Calculated properties

monoclinic Zr$_2$Ti$_3$Si$_4$ (P2$_1$/c) was studied in MS-PBEl, where its density of states within about 0.4 eV of the Fermi energy equals 0.597 states/eV per atom. Within PBEsol, Cs2PtCl4IBr (No. 107) is found to have an E$_{form}$ of -1.3 eV/atom. GdZn2SiGe (P4/nmm) was studied in r2SCAN (remark: doubtful: it includes the strain energy of another functional's geometry), where its E$_{form}$ equals -0.4 eV/atom. FeIrPt6 (#139) was studied in WC, where its net spin moment equals 0.5 μB per atom. Within rVV10, C8H10P2 (P21/c) (at 1 GPa) is found to have an electron effective mass m* of 1.57 m_0. Within SevenNet-l3i5 (machine-learned potential), trigonal MgCeNi$_2$P$_2$ (P-3m1) is found to have a lowest optical phonon frequency at Γ (imaginary shown as negative) of 83.71 cm^-1. Within PET-OMAD-S (machine-learned potential), Zr2TiGe2 (P4/mbm) is found to have a bulk modulus B of 121 GPa. Within AM05, orthorhombic SiSe$_2$ (C222$_1$) is found to have an electron effective mass m* of 1.36 m_0.